outward diffusion of B at the Si/Ti-terminated TiSi(210) surface, axes b < c < a, 1.0 B atoms/nm², from its most stable site 2.15 to 4.3 Å deep to that up to 2.15 Å deep
functional: r2SCAN+rVV10 + harmonic transition-state theory on rescaled rev-vdW-DF2 geometries and vibrations
remark: not checked against measurements
log₁₀(k/s⁻¹) at 200 °C: -7.1
log₁₀(k/s⁻¹) at 300 °C: -3.6
log₁₀(k/s⁻¹) at 400 °C: -1.2

gas-phase ligand exchange W((CH3)3CN)2(N(CH3)2)2 + SiH2Cl2 → W((CH3)3CN)2(N(CH3)2)Cl + SiH2ClN(CH3)2
functional: ωB97M-V//ωB97X-D3(BJ)
remark: not checked against measurements
ΔH‡(298 K) relative to separated reactants on the singlet surface: 0.6 kJ/mol

clean NiSi(010) surface (indexed in Pnma with b as the shortest axis), I atom (bonded to H, and to Ni of the surface) of intact adsorbed HI, coverage = 0.89/nm2
functional: RPBE ΔSCF on r2SCAN+rVV10 geometries
remark: not checked against measurements; the thin slab distorts; the surface is metastable, as it has a lower form; at best metastable, as a reacted form is lower
I 3d5/2 binding energy shift relative to I bonded to H in gas-phase HI (work function of the adsorbate-free surface added): -2.20 eV

AlAs, tellurium-on-arsenic substitution, charge +1, atom: Al with 3 As at 2.43 Å and 1 Te at 2.69 Å, 2.7 Å from the defect
functional: r2SCAN meta-GGA
ground-state q$_{Bader}$(Al): 1.97 e
change in Al Bader charge relative to the perfect crystal: -0.02 e